Calculated properties

* amorphous indium zinc oxide with an atomic In:Zn ratio of 2:1, Zn atom (bonded to 4 O; 2.76 Å from the defect) (the higher in coupling of 2 such) at an O vacancy holding two H (charge +2; as one H on metal and a hydroxyl; the missing O was bonded to 2 In and 2 Zn; nearest metals In at 2.0 Å, Zn at 2.1 Å, In at 2.7 Å, Zn at 3.3 Å and Zn at 3.4 Å): r²SCAN (remark: such values missed their lab check; a learned potential made the glass) ⁶⁷Zn quadrupolar coupling constant C_Q 21.5 MHz, η (EFG) 0.49
* bare TiN(100), phenylphosphonic acid adsorbed, 1.16 nm² cell: r²SCAN+rVV10 shift in the slab cell's dipole moment caused by adsorption (positive end towards vacuum counted as positive) -0.32 e Å, ΔWF upon adsorption 0.46 eV, ΔZPE for adsorption -0.05 eV, ΔS_ads (harmonic, 250 °C, 1 bar) -235 J/(mol K)
* aqueous conversion of [Sr(C2H6O7P2)(H2O)5] (square antiprismatic, singlet, ligand bound by 1 alcohol OH and 2 phosphoryl O, protonated at coordinated alcohol O and phosphoryl O ×2) to [Sr(C2H6O7P2)(H2O)6] (dodecahedral, singlet, ligand bound by 1 alcohol OH and 1 phosphoryl O, protonated at coordinated alcohol O and phosphoryl O ×2), balanced by liquid water; ligand, in any protonation state: 1-hydroxyethane-1,1-diphosphonate: PBE0-D3(BJ)/SMD//B3LYP-D4 with no outer waters (remark: not checked against measurements) standard ΔG at 25 °C 12.7 kJ mol⁻¹
* Nb5Pd4P4 in I4/m, r2SCAN structure: LAK + Boltzmann transport with a constant mean free path (remark: not checked against measurements) orbital magnetoresistance with the field perpendicular to the current (three-axis average, field × mean free path = 100 T nm) 2.6 %, orbital magnetoresistance with the field perpendicular to the current (three-axis average, field × mean free path = 1000 T nm) 68 %, ordinary (orbital) longitudinal magnetoresistance averaged over three axes at a field–mean-free-path product of 100 T nm 1.0 %, ordinary (orbital) longitudinal magnetoresistance averaged over three axes at a field–mean-free-path product of 1000 T nm 22 %
* amorphous phase of InGaZnO4 (3 K/ps quench), O atom (neighbours Zn at 1.97 Å (which has 4 O), In at 2.08 Å (5 O), In at 2.17 Å (6 O)), melt-quench model no. 1, without defects, 1 eV smearing, energy calibration from the experimental ZnO peak position: LAK with a full core hole on r²SCAN geometries (remark: not checked against measurements; a learned potential made the glass) O K-edge absorption cross section at the 1st of 3 peaks 0.95 Mb, cross section at the 2nd of 3 maxima in the O K-edge NEXAFS 0.73 Mb, O K-edge absorption cross section at the 3rd of 3 peaks 0.48 Mb
* perovskite modification of PbTiO3, film orientation: (001), biaxial strain: -2%, SG: P4mm, axes: pseudocubic, a ≤ b: LDA (remark: not checked against measurements; the cell is polar, so this may be a frozen ferroelectric's response) ionic polarization calculated from formal charges 53.9 μC/cm2
* aqueous etch step in which acetic acid breaks the Mo-O bond of the MoO3 model cluster MoO2(OH)-OMoO2OH, with 3 extra explicit water molecules and 1 M etchant, route where the new group first attaches to the metal: ωB97M-V/SMD//B3LYP-D4 (remark: this method missed its lab check; in ωB97M-V/SMD it lies below a neighboring minimum, so is no barrier from that side; includes the metal's uptake of water; the metal may hold too few waters; forms with a further bridge, which can be much lower, were left out) ΔG at 25 °C from the separated reactants to the first transition state (Mo–O bond formation with hydrogen transfer) 13.7 kJ mol⁻¹, ΔG‡ of TS4 (Mo–O bond scission) measured from the separated reactants at 25 °C 31.7 kJ mol⁻¹
* amorphous gallium zinc oxide with an atomic Ga:Zn ratio of 1:5, O atom (neighbours Ga at 1.84 Å (which has 3 O), Zn at 1.92 Å (3 O), Zn at 1.94 Å (4 O); 2.8 Å from the defect) at an O vacancy (charge +1; the missing O was bonded to 1 Ga and 3 Zn; nearest metals Ga at 1.8 Å, Zn at 2.3 Å, Zn at 2.3 Å, Zn at 2.4 Å and Zn at 3.5 Å): r²SCAN (remark: a learned potential made the glass; this form is never the stable one in HSE06) l = 0 component of the spin population in the atom's PAW augmentation sphere 0.006 electrons, spin-up minus spin-down p occupancy of the atom's PAW sphere 0.097 electrons
* defect complex V_O + 2 H near the heterointerface of an amorphous HfO2 film on amorphous InGaZn4O7, at a depth of 1.8 Å in amorphous InGaZn4O7 from interface 1: HSE06 (remark: one site in one model) M_tot (spin) for charge state 0 0.00 μB
* clean Ru(0001) surface, reaction [C2H2N3]H* + HfCp(NMe2)3 → [C2H2N3]Hf(C5H5)(NMe2)2* + HNMe2 (HfCp(NMe2)3 = (cyclopentadienyl)tris(dimethylamido)hafnium) at a full inhibitor layer of 1,2,4-triazole (bound by triazole → C2H3N3*; 3.8 per nm²), 1.57 nm² surface unit cell: r²SCAN+rVV10 shorter of the two reacting H-N distances at the TS 1.19 Å, longer active H-N distance in the transition state 1.42 Å, shorter of the two reacting Hf-N distances at the TS 2.17 Å, longer active Hf-N distance in the transition state 2.42 Å
* gas-phase dissociation Hdmap⁺ → dmap⁺ (rearranged) + H, parent molecule: 1-dimethylamino-2-propanol, dmap: 1-dimethylamino-2-propoxyl radical: ωB97M-V//ωB97X-D3(BJ) (remark: not checked against measurements) energy of dissociation at 0 K 1.67 eV
* bixbyite In2O3 in Ia-3, F on O's site next to Mg on In's site, charge +1, spin 1/2, on the In site with 6 O at a mean 2.18 Å, about C1 symmetry, nucleus: In with 5 O at 2.08 to 2.19 Å, 2.57 Å from the atom with the most spin: r²SCAN on HSE06 geometries CQ(¹¹⁵In) 125 MHz, Voronoi atomic spin population ρ -0.006 electrons
* the reaction CH3NH2* → CH2NH2* + H* on Mo(111): harmonic transition-state theory on RPBE//rev-vdW-DF2 log₁₀ of the forward rate constant kf (s⁻¹) at 200 °C 4.3, log₁₀ of the forward rate constant kf (s⁻¹) at 300 °C 5.7, log₁₀ of the forward rate constant kf (s⁻¹) at 400 °C 6.7, log10(k_rev/s⁻¹) at 300 °C, per site at unit coverages 5.5, log10 γ at 300 °C, γ = reaction probability per gas-surface collision -4.6
* ordered Hf0.5Zr0.5O2 in Pc, No. 7, N–vacancy defect pair (NO–VO), polar orthorhombic phase, Hf and Zr in alternate (001) planes, charge +3, at a 3-fold site of O, C1 symmetry, atom: the defect's N, with 1 O, 2 Hf and 1 Zr as neighbours: r²SCAN on-site force constant along the stiffest axis (all other atoms fixed) 25.4 eV/Å², on-site IFC (intermediate axis, other atoms fixed) 13.2 eV/Å², smallest eigenvalue of the on-site force-constant matrix with all other atoms held fixed 6.65 eV/Å²
* hydrogen interstitial (H_i) in a-In-Ga-Zn-O with In:Ga:Zn = 1:2:1, 171-atom supercell, sample 2, EF at the CBM, referenced to ½H2: r²SCAN (remark: a learned potential made the glass; not checked against measurements) lowest defect formation energy over all sites, charge state +1 -1.23 eV, minimum E_form over sites (q = -1, non-hydride structures omitted at q = -1) 0.78 eV
* bare Cu(111) vs. a-Al2O3 (7.2 OH/nm²), initial uptake of tetraisopropoxohafnium with no inhibitor, gas-phase precursor at a pressure of 10 Pa: transition-state theory on r²SCAN+rVV10 (no better than guessing on published processes) (remark: this method missed its lab check on sticking probabilities; first steps on ideal surfaces, not a film's selectivity; one patch of a glass that a learned potential made; the slab has a lower form; this approach missed its lab check on selectivity; uptake on Al2O3 may be too high; uptake on Cu(111) may be too high) orders of magnitude by which uptake on Cu(111) is faster than on Al2O3 at 150 °C 0.0, orders of magnitude by which uptake on Cu(111) is faster than on Al2O3 at 250 °C 0.0, orders of magnitude by which uptake on Cu(111) is faster than on Al2O3 at 350 °C -0.1